Nb (niobium metal) (Im-3m), H interstitial migration / RPBE on rescaled r2SCAN geometries (remark: the same calculation in r2SCAN missed its lab check on activation energies) / migration barrier for diffusion in three dimensions (without zero-point energy): 0.15 eV / migration barrier for diffusion in three dimensions (with zero-point energy from r2SCAN): 0.10 eV
NiSi (nickel monosilicide) (Pnma), B interstitial migration / PBEsol on rescaled r2SCAN geometries (remark: not checked against measurements; a lower path may have been missed) / migration barrier for diffusion in three dimensions (without zero-point energy): 1.62 eV / migration barrier for diffusion in three dimensions (with zero-point energy from r2SCAN): 1.63 eV
Os (P63/mmc), H migration by the interstitial mechanism / DFT-r2SCAN (remark: this method missed its lab check on activation energies) / migration barrier for diffusion in three dimensions (without zero-point energy): 0.72 eV / migration barrier for diffusion in three dimensions (with zero-point energy): 0.80 eV
TiAl3 (I4/mmm), H migration by the interstitial mechanism / PBEsol on rescaled r2SCAN geometries (remark: not checked against measurements) / migration barrier for diffusion in three dimensions (without zero-point energy): 0.97 eV / migration barrier for diffusion in three dimensions (with zero-point energy from r2SCAN): 0.96 eV
PtAl2 (Fm-3m), C migration by the interstitial mechanism / RPBE on rescaled r2SCAN geometries (remark: not checked against measurements; a lower, broken-up form of the interstitial isn't counted) / migration barrier for diffusion in three dimensions (without zero-point energy): 0.91 eV / migration barrier for diffusion in three dimensions (with zero-point energy from r2SCAN): 0.88 eV
Ru₂Al₃ (I4/mmm), F interstitial migration / RPBE on rescaled r2SCAN geometries (remark: not checked against measurements; the barrier differs much at the rougher settings that chose the path) / migration barrier for diffusion in three dimensions (without zero-point energy): 2.06 eV / migration barrier for diffusion in three dimensions (with zero-point energy from r2SCAN): 2.07 eV
W (Im-3m), B migration by the interstitial mechanism / PBEsol on rescaled r2SCAN geometries (remark: the same calculation in r2SCAN missed its lab check on diffusivities) / migration barrier for diffusion in three dimensions (without zero-point energy): 1.64 eV / migration barrier for diffusion in three dimensions (with zero-point energy from r2SCAN): 1.60 eV
Ti2N (P42/mnm), O migration by the interstitial mechanism / PBEsol on rescaled r2SCAN geometries (remark: not checked against measurements) / migration barrier for diffusion in three dimensions (without zero-point energy): 3.06 eV / migration barrier for diffusion in three dimensions (with zero-point energy from r2SCAN): 3.04 eV
NbN (niobium mononitride) (P-6m2), H interstitial migration / RPBE on rescaled r2SCAN geometries (remark: not checked against measurements) / migration barrier for diffusion in three dimensions (without zero-point energy): 2.08 eV / migration barrier for diffusion in three dimensions (with zero-point energy from r2SCAN): 2.08 eV
CuAl₂ (copper dialuminide) (I4/mcm), F interstitial migration / RPBE on rescaled r2SCAN geometries (remark: not checked against measurements) / migration barrier for diffusion in three dimensions (without zero-point energy): 1.18 eV / migration barrier for diffusion in three dimensions (with zero-point energy from r2SCAN): 1.16 eV
VC (Fm-3m), H migration by the interstitial mechanism / RPBE on rescaled r2SCAN geometries (remark: not checked against measurements; run without spin, though r2SCAN would give the crystal moments) / migration barrier for diffusion in three dimensions (without zero-point energy): 0.36 eV / migration barrier for diffusion in three dimensions (with zero-point energy from r2SCAN): 0.24 eV
Pd (palladium) (Fm-3m), C interstitial migration / DFT-r2SCAN (remark: this method missed its lab check on diffusivities; run without spin, though r2SCAN would give the crystal moments) / migration barrier for diffusion in three dimensions (without zero-point energy): 1.24 eV / migration barrier for diffusion in three dimensions (with zero-point energy): 1.23 eV
RhAl (rhodium aluminide) (Pm-3m), C interstitial migration / PBEsol on rescaled r2SCAN geometries (remark: not checked against measurements) / migration barrier for diffusion in three dimensions (without zero-point energy): 0.43 eV / migration barrier for diffusion in three dimensions (with zero-point energy from r2SCAN): 0.39 eV
Ni₂Si (dinickel silicide) (Pnma), F interstitial migration / DFT-r2SCAN (remark: not checked against measurements) / migration barrier for diffusion in three dimensions (without zero-point energy): 0.75 eV / migration barrier for diffusion in three dimensions (with zero-point energy): 0.72 eV
Ru (ruthenium metal) (P6₃/mmc), N interstitial migration / PBEsol on rescaled r2SCAN geometries (remark: the same calculation in r2SCAN missed its lab check on diffusivities) / migration barrier for diffusion in three dimensions (without zero-point energy): 1.29 eV / migration barrier for diffusion in three dimensions (with zero-point energy from r2SCAN): 1.29 eV
Ta2N (P-31m), Cl migration by the interstitial mechanism, at rest Cl takes a site of N and pushes that atom out / RPBE on rescaled r2SCAN geometries (remark: not checked against measurements; the lowest interstitial has a host atom off its site, which may take a high barrier to reach; the small cell strains the saddle, raising its energy; reaching this path from the most stable site may cost more) / migration barrier for diffusion in three dimensions (without zero-point energy): 1.79 eV / migration barrier for diffusion in three dimensions (with zero-point energy from r2SCAN): 1.78 eV
NiAl (nickel monoaluminide) (Pm-3m), P interstitial migration / r2SCAN+rVV10 on rescaled r2SCAN geometries (remark: not checked against measurements) / migration barrier for diffusion in three dimensions (without zero-point energy): 0.17 eV / migration barrier for diffusion in three dimensions (with zero-point energy from r2SCAN): 0.15 eV
Mo3Si (Pm-3n), O migration by the interstitial mechanism / PBEsol on rescaled r2SCAN geometries (remark: not checked against measurements) / migration barrier for diffusion in three dimensions (without zero-point energy): 0.78 eV / migration barrier for diffusion in three dimensions (with zero-point energy from r2SCAN): 0.75 eV
Ti (titanium) (P6₃/mmc), N interstitial migration / RPBE on rescaled r2SCAN geometries (remark: the same calculation in r2SCAN missed its lab check on diffusivities) / migration barrier for diffusion in three dimensions (without zero-point energy): 2.33 eV / migration barrier for diffusion in three dimensions (with zero-point energy from r2SCAN): 2.28 eV
TiAl (titanium aluminide) (P4/mmm), B interstitial migration / DFT-r2SCAN (remark: not checked against measurements; run without spin, though r2SCAN would give the crystal moments) / migration barrier for diffusion in three dimensions (without zero-point energy): 2.24 eV / migration barrier for diffusion in three dimensions (with zero-point energy): 2.20 eV
Mo (molybdenum) (Im-3m), P interstitial migration / RPBE on rescaled r2SCAN geometries (remark: not checked against measurements; the barrier differs much at the rougher settings that chose the path) / migration barrier for diffusion in three dimensions (without zero-point energy): 0.27 eV / migration barrier for diffusion in three dimensions (with zero-point energy from r2SCAN): 0.25 eV
MoC (molybdenum monocarbide) (P-6m2), H interstitial migration / DFT-r2SCAN (remark: not checked against measurements; one hop wasn't confirmed by a DFT saddle, so a barrier may be higher) / migration barrier for diffusion in three dimensions (without zero-point energy): 1.17 eV / migration barrier for diffusion in three dimensions (with zero-point energy): 1.18 eV
IrO₂ (iridium dioxide) (P4₂/mnm), F interstitial migration / DFT-r2SCAN (remark: not checked against measurements) / migration barrier for diffusion in three dimensions (without zero-point energy): 2.20 eV / migration barrier for diffusion in three dimensions (with zero-point energy): 2.19 eV
Ta₂C (tantalum hemicarbide) (P-3m1), H interstitial migration / r2SCAN+rVV10 on rescaled r2SCAN geometries (remark: not checked against measurements) / migration barrier for diffusion in three dimensions (without zero-point energy): 2.87 eV / migration barrier for diffusion in three dimensions (with zero-point energy from r2SCAN): 2.90 eV
IrAl (Pm-3m), H interstitial migration / DFT-r2SCAN (remark: not checked against measurements; the real crystal is probably full of vacancies, unlike this ideal one) / migration barrier for diffusion in three dimensions (without zero-point energy): 0.62 eV / migration barrier for diffusion in three dimensions (with zero-point energy): 0.63 eV
RuAl (ruthenium aluminide) (Pm-3m), N interstitial migration / r2SCAN+rVV10 on rescaled r2SCAN geometries (remark: not checked against measurements) / migration barrier for diffusion in three dimensions (without zero-point energy): 2.07 eV / migration barrier for diffusion in three dimensions (with zero-point energy from r2SCAN): 2.04 eV
Ir (iridium) (Fm-3m), Cl interstitial migration / DFT-r2SCAN (remark: not checked against measurements; the small cell strains the interstitial, raising its energy; the small cell strains the saddle, raising its energy) / migration barrier for diffusion in three dimensions (without zero-point energy): 2.10 eV / migration barrier for diffusion in three dimensions (with zero-point energy): 2.07 eV
CoAl (cobalt aluminide) (Pm-3m), O interstitial migration / r2SCAN+rVV10 on rescaled r2SCAN geometries (remark: not checked against measurements; run without spin, though r2SCAN would give the crystal moments; the barrier differs much at the rougher settings that chose the path) / migration barrier for diffusion in three dimensions (without zero-point energy): 0.46 eV / migration barrier for diffusion in three dimensions (with zero-point energy from r2SCAN): 0.46 eV
Co (cobalt) (Fm-3m), H interstitial migration, FM spin configuration / RPBE (remark: this method missed its lab check on activation energies) / migration barrier for diffusion in three dimensions (without zero-point energy): 0.44 eV / migration barrier for diffusion in three dimensions (with zero-point energy): 0.47 eV
TaN (tantalum mononitride) (P-6m2), O interstitial migration / RPBE on rescaled r2SCAN geometries (remark: not checked against measurements; a lower path may have been missed) / migration barrier for diffusion in three dimensions (without zero-point energy): 4.53 eV / migration barrier for diffusion in three dimensions (with zero-point energy from r2SCAN): 4.47 eV
Ni₃Al (trinickel aluminide) (Pm-3m), Cl interstitial migration / RPBE on rescaled r2SCAN geometries (remark: not checked against measurements; run without spin, though r2SCAN would give the crystal moments; the small cell strains the interstitial, raising its energy; the small cell strains the saddle, raising its energy) / migration barrier for diffusion in three dimensions (without zero-point energy): 0.98 eV / migration barrier for diffusion in three dimensions (with zero-point energy from r2SCAN): 0.95 eV
Au (gold) (Fm-3m), H interstitial migration / r2SCAN+rVV10 on rescaled r2SCAN geometries (remark: the same calculation in r2SCAN missed its lab check on activation energies) / migration barrier for diffusion in three dimensions (without zero-point energy): 0.16 eV / migration barrier for diffusion in three dimensions (with zero-point energy from r2SCAN): 0.12 eV